DFT results

Crystal & Space group & System & Theory & Remark & Result \\
\hline
Zr₂TiWSi₄ & Pm & biaxially strained by +2.25% in the (001) plane & SCAN & - & density of states within about 0.2 eV of the Fermi level 0.536 states/eV per atom \\
CoCu₂ & P3̄m1 & biaxially strained by -3% in the (0001) plane & PBEsol+SOC & - & density of states within about 0.2 eV of the Fermi level 0.753 states/eV per atom; largest spin moment on one atom 1.406 μB; largest orbital moment on one atom, in size 0.052 μB \\
HfFeAuSi₂ & I4̄m2 & - & r²SCAN & - & density of states within about 0.2 eV of the Fermi level 0.510 states/eV per atom; shear modulus (Hill average) 77.70 GPa; Young's modulus (Hill average) 204.7 GPa; elastic constant C11 271.7 GPa; elastic constant C12 148.4 GPa; elastic constant C13 127.9 GPa \\
Hf₂TaVSi₄ & Pmm2 & - & r2SCAN-L & - & density of states within about 0.2 eV of the Fermi level 0.507 states/eV per atom \\
TiMn₂Fe₅ & I4/mmm & - & GGA-PBEsol & doubtful: it relaxed to a cell whose proportions differ from the given one's by over 8% & density of states within about 0.2 eV of the Fermi level 1.060 states/eV per atom; spin polarisation near the Fermi level -11.15 %; shear modulus (Hill average) 87.77 GPa; Young's modulus (Hill average) 227.6 GPa; elastic constant C11 278.7 GPa; elastic constant C12 225.0 GPa \\
TaRuCo₂ & P4/mmm & under uniaxial strain of +1.2% in the [100] direction & BEEF-vdW & - & density of states within about 0.2 eV of the Fermi level 1.075 states/eV per atom; mean Fermi velocity 3.082 10⁵ m/s; energy relative to the unstrained cell 1.137 meV/atom; uniaxial stress, positive in tension 2.334 GPa \\
V₄CrRu₃ & P4/mmm & - & r²SCAN & - & density of states within about 0.2 eV of the Fermi level 0.993 states/eV per atom \\
fcc iridium & Fm3̄m & sheared by +3% between the [110] and [001] axes & r²SCAN & - & density of states within about 0.2 eV of the Fermi level 0.901 states/eV per atom; mean Fermi velocity 7.951 10⁵ m/s; energy relative to the unstrained cell 11.12 meV/atom; shear stress 8.360 GPa \\
CrB-type yttrium monosilicide & - & - & WC & - & density of states within about 0.2 eV of the Fermi level 0.532 states/eV per atom; mean Fermi velocity 4.393 10⁵ m/s \\
Zr₆C₂N & P3̄1m & - & WC & - & density of states within about 0.2 eV of the Fermi level 0.971 states/eV per atom \\
AuAlTeSe & P4mm & - & r²SCAN & - & density of states within about 0.2 eV of the Fermi level 0.226 states/eV per atom \\
Hf₄TaC₅ & I4/m & - & r2SCAN+SOC & - & density of states within about 0.2 eV of the Fermi level 0.166 states/eV per atom \\
MoTiCSi & R3m & at p = 3 GPa & LAK & - & density of states within about 0.2 eV of the Fermi level 0.720 states/eV per atom; mean Fermi velocity 3.650 10⁵ m/s \\
Ag₅NiSn₂ & R3m & constrained to the Cu₅NiSn₂ lattice & OFR2 & - & density of states within about 0.2 eV of the Fermi level 0.263 states/eV per atom \\
AuNiSn & P-62m & +1.6% biaxial strain in the (11-20) plane & HSE & - & density of states within about 0.2 eV of the Fermi level 0.415 states/eV per atom \\
La₂CoAg & P2/m & - & MVS & - & density of states within about 0.2 eV of the Fermi level 0.886 states/eV per atom; mean Fermi velocity 3.519 10⁵ m/s \\
ScFe₄Ga & F4̄3m & ferromagnetic alignment & r²SCAN & - & density of states within about 0.2 eV of the Fermi level 0.896 states/eV per atom; spin polarisation near the Fermi level -42.56 %; largest spin moment on one atom 2.538 μB \\
chromium gallium carbide MAX phase & P6₃/mmc & +3% strain along [0001], no Poisson relaxation & r²SCAN & - & density of states within about 0.2 eV of the Fermi level 0.766 states/eV per atom; energy relative to the unstrained cell 10.66 meV/atom; uniaxial stress, positive in tension 10.05 GPa \\
Zr₃NbIn₂C₂ & P3m1 & - & N12 & - & density of states within about 0.2 eV of the Fermi level 0.353 states/eV per atom \\
IrPd4Zn5 & P4/mmm & - & GGA-PBEsol & - & density of states within about 0.2 eV of the Fermi level 0.278 states/eV per atom \\
Ga₂B₂N₃As & P3m1 & at p = 2 GPa & rev-vdW-DF2 & - & density of states within about 0.2 eV of the Fermi level 0.211 states/eV per atom \\
Ta₆Sn₂As & P6̄2m & - & GGA-PBEsol & - & density of states within about 0.2 eV of the Fermi level 0.819 states/eV per atom; shear modulus (Hill average) 67.29 GPa; Young's modulus (Hill average) 180.0 GPa; elastic constant C11 278.6 GPa; elastic constant C12 160.2 GPa; elastic constant C13 129.6 GPa \\
Ti₃NiS₆ & R3̄ & - & rSCAN & - & density of states within about 0.2 eV of the Fermi level 0.345 states/eV per atom \\
Y₂MnNi₄P₃ & P4̄m2 & - & optB88-vdW+SOC & - & density of states within about 0.2 eV of the Fermi level 0.597 states/eV per atom; largest spin moment on one atom 2.879 μB; largest orbital moment on one atom, in size 0.015 μB \\
V₄FeAl₂O & P3̄m1 & - & HSE & - & density of states within about 0.2 eV of the Fermi level 0.272 states/eV per atom \\
1T-VTe2 & P-3m1 & +1.5% biaxial strain in the (0001) plane & MS0 & - & density of states within about 0.2 eV of the Fermi level 0.527 states/eV per atom; mean Fermi velocity 3.333 10⁵ m/s; spin polarisation near the Fermi level 61.88 %; largest spin moment on one atom 1.570 μB \\
Ru2HfGe2 & I4/mmm & - & LDA & - & density of states within about 0.2 eV of the Fermi level 0.365 states/eV per atom \\
NbCo₄Al₅ & P4/mmm & - & r²SCAN & - & density of states within about 0.2 eV of the Fermi level 0.463 states/eV per atom \\
TiAg₂Al₅ & I4/mmm & constrained to the TiCo₂Al₅ lattice & HSE & - & density of states within about 0.2 eV of the Fermi level 0.279 states/eV per atom; shear modulus (Hill average) 82.73 GPa; Young's modulus (Hill average) 220.7 GPa; elastic constant C11 321.9 GPa; elastic constant C12 137.5 GPa; elastic constant C13 204.9 GPa \\
Y₃Se₂ & R3̄m & - & r²SCAN & - & density of states within about 0.2 eV of the Fermi level 0.837 states/eV per atom \\
YPdAu₄ & F4̄3m & - & LDA (VWN) & - & density of states within about 0.2 eV of the Fermi level 0.542 states/eV per atom \\
NbW2Co4 & I4mm & - & LDA+SOC & - & density of states within about 0.2 eV of the Fermi level 1.517 states/eV per atom; largest spin moment on one atom 1.381 μB; largest orbital moment on one atom, in size 0.101 μB \\